Calculated properties

Formula & Theory & Remark & κ$_{min}$ (Cahill-Pohl, 300 K) [W/m·K] & Cahill-Pohl minimum thermal conductivity at high temperature [W/m·K] & v$_{L}$ [km/s] & Shear sound velocity [km/s] \\
\hline
a-Zn$_{0.73}$Hf$_{0.19}$In$_{0.08}$O$_{1.23}$ & r2SCAN+rVV10 & a learned potential made the glass & 0.87 & 0.96 & 4.69 & 2.28 \\